First-principles data

Task: estimate the r2SCAN meta-GGA result for the yttrium scandium gallium nitride YScGa$_2$N$_4$ (space group P4mm) (on the lattice of YScIn2N4) (remark: without LO-TO splitting).
Answer: highest phonon wavenumber at q = 0 (without LO–TO splitting) 711 cm^-1

Q: What does DFT-LDA give for AgPdAl$_2$ intermetallic (space group Fm$\bar{3}$m)?
A: The E$_f$ is -0.52 eV per atom.

Task: estimate the HSE06 hybrid DFT result for the magnesium copper silicide Mg$_4$CuSi (space group I422).
Answer: E$_f$ -0.08 eV per atom

Task: estimate the MACE-MPA-0 (machine-learned potential) result for AgCNS (space group Pnnm) (+0.75% biaxial strain in the (001) plane).
Answer: lowest zone-centre optic mode frequency (negative when imaginary) 18.05 cm^-1

Task: estimate the r2SCAN meta-GGA result for Rb$_2$ZrClI$_3$Br$_2$ (space group Cm) (remark: doubtful).
Answer: hole conductivity effective mass (directional harmonic mean) 1.058 m_0

Task: estimate the r2SCAN meta-GGA result for MnRuCoAl intermetallic (space group F$\bar{4}$3m) (remark: without LO-TO splitting).
Answer: highest phonon wavenumber at q = 0 (without LO–TO splitting) 341 cm^-1

Q: What does PET-OMat-S (machine-learned potential) give for HfZrAu$_8$ intermetallic (space group P4/m)?
A: The arithmetic mean of the Voigt and Reuss shear moduli is 35.80 GPa, the Young's modulus E in the Hill approximation is 99.22 GPa, the single-crystal elastic constant C11 is 174.3 GPa, the single-crystal elastic constant C12 is 126.5 GPa, the single-crystal elastic constant C13 is 131.2 GPa and the single-crystal elastic constant C33 is 177.4 GPa.

Q: What does r²SCAN+D3(BJ)-ATM give for Ca1 In4 O8 Sr1 (space group F-43m) (at the lattice parameters of SrCaSc4O8) (remark: without LO-TO splitting)?
A: The highest phonon wavenumber at q = 0 (without LO–TO splitting) is 674 cm^-1.